DFT results

DFT (r2SCAN) gives a substitutional Pb impurity at the Hf site (Pb<sub>Hf</sub>) in monoclinic hafnium oxide (space group P2<sub>1</sub>/c, no. 14) (charge state 0) (remark: such values missed their lab check) a defect-induced change in the 1s binding energy of one oxygen atom 3.6 Å from the center of the defect (initial-state model, relative to the perfect crystal) of -0.02 eV.